r2SCAN+rVV10 predicts that wurtzite-type GaN substituted with magnesium on 18.8% of the cation sites and compensating nitrogen vacancies on 6.25% of the nitrogen sites (zero pressure, one Ga<sub>39</sub>Mg<sub>9</sub>N<sub>45</sub> SQS) has a mean N charge state from Bader partitioning, positive for electron loss of -1.75 e.